near-interfacial H_i defect in an a-Al2O3/a-InGaZnO4 stack, 2.2 Å into the amorphous InGaZnO4 from interface 2, bonded to 1 O at charge +1, bonded to 1 In at charge -1 by HSE06 hybrid DFT (remark: one site in one model; shallow levels aren't counted) → thermodynamically stable charge state for all Fermi levels in the gap of amorphous InGaZnO4 1 e
Sn replacing Ga, with added H, close to the interface of the a-SiO2/a-InGaZnO4 heterostructure, model no. 2, 2.5 Å into the amorphous InGaZnO4 from interface 1 by r2SCAN meta-GGA (remark: one site in one model; shallow levels aren't counted; includes a wider rearrangement of the stack) → thermodynamically stable charge state for all Fermi levels in the gap of amorphous InGaZnO4 2 e